Within r²SCAN+rVV10, single Li atom on free-standing ML 1H-WSe₂ with one empty Se column (adsorbed state, 79-atom supercell of the sheet) is found to have a highest filled level relative to the vacuum (on the atom's side) of -4.37 eV and a lowest empty level relative to the vacuum (on the atom's side) of -3.92 eV.
Within r²SCAN+rVV10, one Zr atom on a free-standing trigonal-prismatic (1H) MoS₂ monolayer with two adjacent S top-bottom pairs missing (adsorbed state, 77-atom supercell of the sheet) is found to have a highest filled level relative to the vacuum (on the atom's side) of -5.52 eV and a lowest empty level relative to the vacuum (on the atom's side) of -4.66 eV.
single Na atom on freestanding pristine monolayer MoSe₂ in the 1H phase (adsorbed state, 81-atom supercell of the sheet) was studied in r²SCAN+rVV10 (remark: the spin state depends on the k-mesh), where its highest filled level relative to the vacuum (on the atom's side) equals -3.39 eV and its lowest empty level relative to the vacuum (on the atom's side) equals -3.30 eV.
Within r²SCAN+rVV10, one Ga atom on a perfect, vacancy-free 1T-HfSe₂ ML sheet (freestanding) (adsorbed state, 48-atom supercell of the sheet) (remark: the spin state depends on the k-mesh) is found to have a highest filled level relative to the vacuum (on the atom's side) of -4.76 eV and a lowest empty level relative to the vacuum (on the atom's side) of -4.68 eV.
Within HSE06+rVV10 on r²SCAN+rVV10 geometries, h-BN monolayer, free-standing, with a 21.8° tilt grain boundary of 5- and 7-membered rings with like-atom B-B bonds, and one Pb atom (at its adsorption site for approach from above, sheet supercell of 96 atoms) (remark: the cell has a second, opposite boundary) is found to have a highest filled level relative to the vacuum (on the atom's side) of -4.08 eV and a lowest empty level relative to the vacuum (on the atom's side) of -2.54 eV.
Within HSE06+rVV10 on r²SCAN+rVV10 geometries, one Ga atom on suspended single-layer 1H-WSe₂ containing one W vacancy (at its adsorption site for approach from above, sheet supercell of 80 atoms) is found to have a highest filled level relative to the vacuum (on the atom's side) of -5.40 eV and a lowest empty level relative to the vacuum (on the atom's side) of -4.50 eV.
Within HSE06+rVV10 on r²SCAN+rVV10 geometries, one Al atom on free-standing monolayer 1T-PtS2 with two S vacancies, one in each face and as close as they can be (where it lands, in a periodic sheet of 46 atoms) is found to have a highest filled level relative to the vacuum (on the atom's side) of -6.12 eV and a lowest empty level relative to the vacuum (on the atom's side) of -5.55 eV.
Ga (single atom) / free-standing 1L h-BN with tetravacancy (1 B + 3 adjacent atoms missing) (adsorbed state, 68-atom supercell of the sheet) was studied in r²SCAN+rVV10, where its highest filled level relative to the vacuum (on the atom's side) equals -3.63 eV and its lowest empty level relative to the vacuum (on the atom's side) equals -2.73 eV.
Al adatom on free-standing O-doped 1H-WS₂ monolayer (one upper-face S replaced by O) (at its adsorption site for approach from above, sheet supercell of 81 atoms) was studied in HSE06+rVV10 on r²SCAN+rVV10 geometries (remark: the spin state depends on the k-mesh), where its highest filled level relative to the vacuum (on the atom's side) equals -4.07 eV and its lowest empty level relative to the vacuum (on the atom's side) equals -3.80 eV.
one K atom on free-standing monolayer 1H-MoTe2 with two Te vacancies, one in each face and as close as they can be (where it lands, in a periodic sheet of 61 atoms) was studied in r²SCAN+rVV10, where its highest filled level relative to the vacuum (on the atom's side) equals -4.09 eV and its lowest empty level relative to the vacuum (on the atom's side) equals -3.49 eV.
Bi (single atom) / free-standing 1L h-BN with tetravacancy (1 B + 3 adjacent atoms missing) (adsorbed state, 68-atom supercell of the sheet) was studied in r²SCAN+rVV10, where its highest filled level relative to the vacuum (on the atom's side) equals -4.69 eV and its lowest empty level relative to the vacuum (on the atom's side) equals -3.31 eV.
free-standing h-BN monolayer with one hexagonal ring removed and its 6 rim atoms each terminated with one H, plus one Nb adatom (adsorbed state, 72-atom supercell of the sheet) was studied in r²SCAN+rVV10, where its highest filled level relative to the vacuum (on the atom's side) equals -3.78 eV and its lowest empty level relative to the vacuum (on the atom's side) equals -2.33 eV.
Within r²SCAN+rVV10, one Ir atom on free-standing monolayer h-BN with a single B vacancy, at 6% biaxial tension (where it lands, in a periodic sheet of 71 atoms) is found to have a highest filled level relative to the vacuum (on the atom's side) of -5.26 eV and a lowest empty level relative to the vacuum (on the atom's side) of -3.12 eV.
Within HSE06+rVV10 on r²SCAN+rVV10 geometries, single Cu atom on freestanding monolayer h-BN with one N vacancy (at its adsorption site for approach from above, sheet supercell of 71 atoms) is found to have a highest filled level relative to the vacuum (on the atom's side) of -4.67 eV and a lowest empty level relative to the vacuum (on the atom's side) of -2.09 eV.
Within HSE06+rVV10 on r²SCAN+rVV10 geometries, Co adatom on a free-standing 1T-ZrS₂ monolayer with a nearest-neighbour S divacancy across the layer, one vacancy in the top and one in the bottom face (adsorbed state, 46-atom supercell of the sheet) (remark: the spin state depends on the k-mesh) is found to have a highest filled level relative to the vacuum (on the atom's side) of -5.36 eV and a lowest empty level relative to the vacuum (on the atom's side) of -5.00 eV.
lone Cr adatom on a suspended 1H-MoS₂ sheet, one layer thick, with a 21.8° tilt boundary of pentagons and heptagons with S-S bonds (adsorbed state, 120-atom supercell of the sheet) was studied in HSE06+rVV10 on r²SCAN+rVV10 geometries (remark: the cell has a second, opposite boundary), where its highest filled level relative to the vacuum (on the atom's side) equals -5.80 eV and its lowest empty level relative to the vacuum (on the atom's side) equals -5.42 eV.
Within r²SCAN+rVV10, single Ag atom on freestanding 1T-SnS₂ monolayer with one S vacancy in the top S layer (at its adsorption site for approach from above, sheet supercell of 47 atoms) is found to have a highest filled level relative to the vacuum (on the atom's side) of -5.29 eV and a lowest empty level relative to the vacuum (on the atom's side) of -5.08 eV.
Within HSE06+rVV10 on r²SCAN+rVV10 geometries, lone Sb adatom on a suspended 1H-MoS₂ sheet, one layer thick, with a 21.8° tilt boundary of pentagons and heptagons with Mo-Mo bonds (adsorbed state, 120-atom supercell of the sheet) (remark: the cell has a second, opposite boundary) is found to have a highest filled level relative to the vacuum (on the atom's side) of -5.68 eV and a lowest empty level relative to the vacuum (on the atom's side) of -4.94 eV.
one Ga atom on suspended single-layer 1H-WS₂ containing one W vacancy (adsorbed state, 80-atom supercell of the sheet) was studied in HSE06+rVV10 on r²SCAN+rVV10 geometries, where its highest filled level relative to the vacuum (on the atom's side) equals -5.96 eV and its lowest empty level relative to the vacuum (on the atom's side) equals -4.98 eV.
Within HSE06+rVV10 on r²SCAN+rVV10 geometries, a lone titanium (Ti) atom on free-standing monolayer h-BN with an isolated B vacancy, lattice stretched 6% in both in-plane directions (adsorbed state, 71-atom supercell of the sheet) is found to have a highest filled level relative to the vacuum (on the atom's side) of -4.96 eV and a lowest empty level relative to the vacuum (on the atom's side) of -1.75 eV.
Ta adatom on free-standing O-doped 1H-WS₂ monolayer (one upper-face S replaced by O) (at its adsorption site for approach from above, sheet supercell of 81 atoms) was studied in r²SCAN+rVV10, where its highest filled level relative to the vacuum (on the atom's side) equals -4.44 eV and its lowest empty level relative to the vacuum (on the atom's side) equals -3.97 eV.
Within HSE06+rVV10 on r²SCAN+rVV10 geometries, single K atom on freestanding monolayer h-BN with one N vacancy (at its adsorption site for approach from above, sheet supercell of 71 atoms) is found to have a highest filled level relative to the vacuum (on the atom's side) of -3.01 eV and a lowest empty level relative to the vacuum (on the atom's side) of -1.26 eV.
Within HSE06+rVV10 on r²SCAN+rVV10 geometries, one Pt atom on free-standing monolayer 1T-ZrS2 with two S vacancies, one in each face and as close as they can be (where it lands, in a periodic sheet of 46 atoms) is found to have a highest filled level relative to the vacuum (on the atom's side) of -5.19 eV and a lowest empty level relative to the vacuum (on the atom's side) of -4.88 eV.
Within r²SCAN+rVV10, one Au atom on a perfect GaS monolayer without a substrate (adsorbed state, 64-atom supercell of the sheet) is found to have a highest filled level relative to the vacuum (on the atom's side) of -5.17 eV and a lowest empty level relative to the vacuum (on the atom's side) of -4.19 eV.